DFT results

With PET-OMat-S (machine-learned potential), we obtain for NbZrTiN2 (space group R3m, No. 160) a compression modulus of 213 GPa. With HSE06, we obtain for ordered MgIn1.5Ga0.5O4 (space group R-3m, No. 166) (remark: doubtful: it includes the strain energy of another functional's geometry) a ΔEf of -2.02 eV per atom. Calculations on Sr2MgGa3 (space group Cm) with GAM yield an electronic DOS in a window of about ±0.2 eV centered on the Fermi energy of 0.489 states/eV per atom. With optPBE-vdW, we obtain for ScNa2SbSe2S2 (space group P2/m, No. 10) a direction-averaged hole mass mh (harmonic mean) of 0.391 m0. Calculations on C17H13F3O5S (space group P-1, No. 2) (at 1 GPa) with HSE06+D3(BJ) yield a computed bandgap of 2.33 eV. Calculations on Al3Pt2SrBa (space group Cm, No. 8) with HSEsol yield a computed bandgap of 0.00 eV. With DD-PBE0, we obtain for SO2 (space group Aea2, No. 41) (at 0.5 GPa) a computed min. direct gap of 7.550 eV. With r²SCAN, we obtain for Pd2Pt2Ca2P3 (space group I-4m2, No. 119) a ΔEf of -1.07 eV per atom.